First-principles data

At the r2SCAN with HSE06 band edges level, a niobium atom occupying a zirconium lattice site in ordered Hf0.75Zr0.25O2 in I-42m, no. 121 (growth conditions giving the lowest defect formation energy) shows a defect formation energy ΔH_D,q (q = +1, E_F = E_V) of -3.70 eV, a defect formation energy ΔH_D,q (q = 0, E_F = E_V) of 0.47 eV and a defect formation energy ΔH_D,q (q = -1, E_F = E_V) of 5.05 eV.
At the r2SCAN+rVV10 level, SrAl2Te4 in I422, no. 97 shows a one-dimensional r.m.s. amplitude of vibration of strontium atoms at 0 K of 0.051 Å, a one-dimensional r.m.s. amplitude of vibration of aluminum atoms at 0 K of 0.055 Å and a one-dimensional r.m.s. amplitude of vibration of tellurium atoms at 0 K of 0.042 Å.
According to r2SCAN with spin–orbit coupling, FeCo14Ge in P4/mmm, no. 123 has a magneto-crystalline anisotropy energy density K_MCA of 0.16 MJ/m³, a magnetocrystalline anisotropy energy of 0.012 meV per magnetic atom, a μ₀H_a of 0.22 T, a hardness parameter κ of 0.25 and a theoretical maximum energy product of 284 kJ/m³.
According to HSE06 with spin–orbit coupling, tetragonal Cu2S has a 900 K thermoelectric power (TEP) without doping of -757 μV K⁻¹.
At the r2SCAN+rVV10 shifted to the HSE06 gap level, RbLiZrSe3 in P2_1/m, no. 11 shows a direct absorption onset at α = 10 μm⁻¹ of 2.90 eV and a linear absorption coefficient (direct transitions, 589 nm) of 3.6 per μm.
According to DFT (r2SCAN), 193Ir Mössbauer spectroscopy of Rh3IrZn4 in P4/mmm, no. 123 has a quadrupole splitting ΔE_Q of Ir of -0.01 mm/s, an Ir-site V_zz of -0.093 ×10²¹ V/m² and a η of the EFG at Ir of 0.00.
According to r2SCAN with HSE06 band edges, Sc on Al's site in alpha-Al2O3 in R-3c (in the growth that favours it most) has a defect formation energy ΔH_D,q (q = 0, E_F = E_V) of 1.06 eV.
According to r2SCAN+rVV10, ZnGa2O4(100) with a PdCu3(100) overlayer has an interface dipole of -0.62 eV.
At the r2SCAN+rVV10 with HSE06 band edges level, a manganese atom occupying a zinc lattice site in AgZn2AlTe4 in I-42m, no. 121 (growth conditions giving the lowest defect formation energy) shows a defect formation energy ΔH_D,q (q = 0, E_F = E_V) of 0.06 eV.
According to DFT (r2SCAN), ErPdIn in P-62m, no. 189 has a real relative permittivity (n² − k²) at 633 nm of -0.77.
At the r2SCAN+rVV10 shifted to the HSE06 gap level, C18H8B2N4S4 in P-1, no. 2 shows a linear absorption coefficient (direct transitions, 589 nm) of 13 per μm.
At the hybrid DFT (HSE06) level, interstitial Cu in amorphous La2Si2O7 (mean over sites) (remark: this method missed its lab check; a learned potential made the glass) shows a vertical (Franck–Condon) +2 → +1 transition level above the VBM of 3.68 eV, a vertical transition level (+2 → +1), depth below the conduction band minimum of 2.16 eV, a vertical (Franck–Condon) 0 → +1 transition level above the VBM of 2.67 eV, a vertical transition level (0 → +1), depth below the conduction band minimum of 3.16 eV, a vertical (Franck–Condon) 0 → -1 transition level above the VBM of 5.42 eV and a vertical transition level (0 → -1), depth below the conduction band minimum of 0.40 eV.
At the DFT (r2SCAN) level, Fe5IrPt2 in I4/mmm, no. 139 shows an Ir-site V_zz of 3.56 ×10²¹ V/m², a η of the EFG at Ir of 0.00, a magnitude of the Ir quadrupole coupling constant of 70.3 MHz, a highest nuclear quadrupole resonance frequency of iridium of 35.1 MHz, a Pt-site V_zz of 5.87 ×10²¹ V/m² and a η of the EFG at Pt of 0.19.
According to DFT (r2SCAN), Pt6GaSn in P4/mmm, no. 123 has a first (lowest) plasmon energy of 21.10 eV and a hyperbolic bandwidth of 0.00 eV.
At the DFT (r2SCAN) level, Ti2Mn2IrPtAl2 in P-4m2, no. 115 shows a magnitude of the Ir quadrupole coupling constant of 55.4 MHz, a highest nuclear quadrupole resonance frequency of iridium of 27.7 MHz, a Pt-site V_zz of 2.87 ×10²¹ V/m² and a η of the EFG at Pt of 0.00.
At the DFT (r2SCAN) level, a neutral vacant zirconium site in Zr2Zn in I4/mmm, no. 139 (Zr-rich limit) (remark: ends as Zn on Zr's site beside a vacancy of Zn) shows a formation enthalpy of 1.58 eV.
At the hybrid DFT (HSE06) level, Fe on Zn's site in BeZnGe2As4 in I-4 shows a charge-state transition level (1-/0) referenced to the VBM of 1.16 eV and a charge-state transition level (1-/0) under the CBM of 0.15 eV.
At the r2SCAN+U shifted to the HSE06 gap level, KCa2CeBr8 in P2/m, no. 10 shows a principal index of refraction at λ = 589 nm with vibration direction 36° from c of 1.65, an index of refraction at 589 nm along a principal axis tilted 37° from a of 1.67 and a n (E ∥ b, λ = 589 nm) of 1.67.
According to PBEsol on HSE06 bands, n-type carriers in wurtzite-derived Mg2PN3 has a modeled maximum power factor at 300 K of 5.2 μW/(cm K²).
According to r2SCAN shifted to the HSE06 gap, Li5OsO6 in C2/m has a refractive index at 589 nm of 1.35.
According to r2SCAN with spin–orbit coupling, Ni3Cu in P4/mmm, no. 123 has a magneto-crystalline anisotropy energy density K_MCA of -0.67 MJ/m³ and a magnetocrystalline anisotropy energy of -0.060 meV per magnetic atom.
At the DFT (r2SCAN) level, 197Au Mössbauer spectroscopy of Sr3Cu4Au2 in C2/m, no. 12 shows a quadrupole splitting ΔE_Q of Au of 2.51 mm/s, an Au-site V_zz of 23.6 ×10²¹ V/m² and a η of the EFG at Au of 0.13.
At the HSE06 with spin–orbit coupling level, n-type carriers in Ba2ZrSnO6 in Fm-3m, no. 225 shows a thermopower at 600 K for a doping level of 1e+18 cm⁻³ of -581 μV K⁻¹, a thermopower at 600 K for a doping level of 1e+19 cm⁻³ of -384 μV K⁻¹, a thermopower at 600 K for a doping level of 1e+20 cm⁻³ of -198 μV K⁻¹ and a thermopower at 600 K for a doping level of 1e+21 cm⁻³ of -87 μV K⁻¹.
According to DFT (r2SCAN), a neutral Ba vacancy in BaSrTa2O7 in Immm (Ba-rich) (remark: ends as Sr on Ba's site, 4.8 Å from a vacancy of Sr) has a formation enthalpy of 9.86 eV.